orthorhombic BaZnIn2Ge [No. 44] by GGA-PBEsol → density of states within about 0.2 eV of the Fermi level 0.296 states/eV per atom, Drude plasma energy (mean over directions) 3.466 eV, resistivity times mean free path, ρλ (mean over directions) 29.64 10⁻¹⁶ Ω m²